Computed values

Crystal  Symmetry  Case  Theory  Remark  Result
RhNi5Cu6(001) slab  P2/m  thickness t = 18.4 Å  HSE06  doubtful: the cells may be in different spin or electronic states, so their differences needn't come from the stated change  spin polarisation near the Fermi level 27.73 %; largest spin moment on one atom 1.008 μB
FeRh5Ga4(110) slab  P4/mmm  thickness t = 4.2 Å  BEEF-vdW  doubtful  spin polarisation near the Fermi level -22.26 %
FeZn2(110) slab  Cmcm  thickness t = 10.2 Å  r²SCAN  doubtful  spin polarisation near the Fermi level -27.36 %
cubic BaMoO3  -  manganese substitutional on molybdenum, 1 out of 8  EV93  doubtful  spin polarisation near the Fermi level 2.81 %